{"formula": "BiSbTe3", "sg": "P2/m", "case": "Re on Bi's site, an ordered alloy, in the growth that favours it most, with chemical potentials relative to the elements of -0.07 eV for Re and -0.34 eV for Bi", "xc": "r2SCAN+rVV10 with HSE06 band edges", "remark": "an unsure finite-size correction; the defect may not keep this charge in a larger cell; not checked against measurements", "formation energy at the VBM for charge state +3 [eV]": 1.95, "formation energy at the VBM for charge state +2 [eV]": 1.81}
{"formula": "the reaction ZrCpCl3* + H* → ZrCpCl2* + HCl* on Si-terminated ZrSi2(021) (axes c < a < b)", "xc": "rev-vdW-DF2", "remark": "the barrier may be too low, as DFT didn't follow the whole path", "zirconium-chlorine distance in the activated complex (bond being broken) [Å]": 3.83, "TS Cl···H distance (bond formation) [Å]": 1.36, "TS imaginary mode frequency with a frozen slab (absolute value) [cm⁻¹]": 40, "net Bader charge of the adsorbate at the transition state [e]": 0.05, "zero-point energy contribution to the forward activation barrier [eV]": -0.03}
{"formula": "OH- and H-passivated Ge(100)-2×1 (one of each per dimer, OH lining one side of the row and H the other)", "case": "surface Ge atom (bonded to O and 2 Ge, and to C of the adsorbate; 1.5 Å below the adsorbate-free surface's top heavy atom) beside reacted C2H4 (inserted into a surface Ge-Ge bond), at a coverage of 0.78/nm²", "xc": "r2SCAN+rVV10", "remark": "other products may be lower", "germanium–oxygen bond length [Å]": 1.81, "shortest Ge–Ge bond [Å]": 2.43, "d_max(Ge–Ge) [Å]": 2.44, "substrate–adsorbate bond distance d(Ge–C) [Å]": 1.98}
{"formula": "otherwise H-covered diamond(110)", "case": "reaction PH2* → PH* + H* (decomposition of an adsorbed fragment; the group's H moves to a surface C atom that is bonded to its site) at two bonded surface atoms (C-PH2 and bare C), simulation box cross-sectional area: 1.07 nm2", "xc": "r2SCAN+rVV10", "remark": "not checked against measurements", "reaction energy [eV]": -0.65}
{"formula": "single interstitial Co atom in a-LaAlO₃", "case": "q = +2, mean over supercells", "xc": "r2SCAN+rVV10 on r2SCAN geometries", "remark": "not checked against measurements; a learned potential made the glass; a lower path may be missing", "barrier to diffuse 10 Å from its lowest-energy site [eV]": 2.41}
{"formula": "wurtzite AlN", "sg": "P63mc", "case": "Mg on Al's site next to Zn on Al's site, charge +1, spin 3/2, about C1 symmetry, nucleus: N with 3 Al at 1.89 to 1.92 Å and 1 Zn at 2.07 Å, 6.12 Å from the atom with the most spin", "xc": "DD-PBE0 on HSE06 geometries", "remark": "the ground state is unsure", "isotropic part of the nitrogen-14 hyperfine tensor [MHz]": 4.69, "axial part b of the ¹⁴N hyperfine interaction (A∥ = a_iso + 2b) [MHz]": 8.00, "quadrupolar coupling constant CQ for nitrogen-14 [MHz]": 4.67, "net spin within the atom's Voronoi cell [electrons]": 0.507}
{"formula": "α-cristobalite SiO2(101) with 2.4 OSiMe3 and 2.4 OH per nm²", "case": "surface Si atom (bonded to O and 2 C, and to O of the adsorbate; 1.2 Å below the adsorbate-free surface's top heavy atom) beside reacted COS (turned into C2H3OS (with CH3 from the slab, on Si)), coverage 0.61 per nm²", "xc": "PBEsol ΔSCF on r2SCAN+rVV10 geometries", "remark": "its lab check passed, but had no case like this; one of several forms of this termination; other products may be lower", "binding energy Eb of the silicon 2p3/2 level with respect to the vacuum level of the surface without adsorbates (calibrated to one measured line) [eV]": 106.65, "Si 2p3/2 relative binding energy (substrate line set to zero) [eV]": -0.93}
{"formula": "reactant complex of the gas-phase protolysis NiCp2 + PH3 → Ni(PH2)Cp + CpH", "case": "triplet electronic state", "xc": "ωB97X-D3(BJ)", "S_rel (298 K, 1 bar, separated reactants as zero) [J/(mol K)]": -91.9, "q_Hirshfeld (first reactant fragment) [e]": -0.01, "net spin population on the first reactant fragment": 2.00}
{"formula": "polar orthorhombic (Pca21) Hf0.5Zr0.5O2 with Y on 3.12% of the cation sites and F on 1.56% of the anion sites", "case": "stress-free, one quasi-random Zr16Hf15YO63F cell", "xc": "r²SCAN", "remark": "not checked against measurements", "a lattice parameter [Å]": 5.275, "lattice parameter b [Å]": 5.061, "cell length c [Å]": 5.092}
{"formula": "zinc-blende InP", "sg": "F-43m", "case": "Ag on In's site, net spin 1 μB at charge -1 and 0 μB at charge -2", "xc": "DD-r2SCAN", "offset ΔQ of the potential energy curve minima for charge states -1 and -2 [amu^½ Å]": 2.24, "ΔR_max between charge states -1 and -2 [Å]": 0.08}
{"formula": "Ti at the coincidence interface of Cu(111) with two sheets of 2H-MoS2", "case": "area per solute 1.04 nm², supercell with 19:12 surface cells, rotation angle 6.6°, in-plane strains in MoS₂ of -0.2% and -0.2%", "xc": "rev-vdW-DF2", "remark": "the same calculation in r2SCAN missed its lab check; an idealized interface, with no sites tried inside the MoS2; includes a transfer of charge that parted faces wouldn't have", "ΔW_sep per solute atom (Rice-Wang), solute on the MoS₂ fracture surface, negative for embrittlement [eV]": 3.12}
{"formula": "bare (100) surface of MgO", "case": "etch step CCl4(g) → CCl3 (on 2 Mg) + Cl (on 2 Mg), where the CCl3 is held only through its Cl, with no bond from its C to the surface (CCl4 breaking its C-Cl bond), simulation box with 1.41 nm² in-plane area", "xc": "HSE06-D3(BJ)//r2SCAN+rVV10", "remark": "not checked against measurements; the saddle may be that of another motion", "energy barrier from the adsorbed reactants to the transition state [eV]": 1.57, "transition-state energy relative to the separated reactants [eV]": 0.88, "effective barrier (largest energy rise from an earlier to a later state along the pathway) [eV]": 1.57}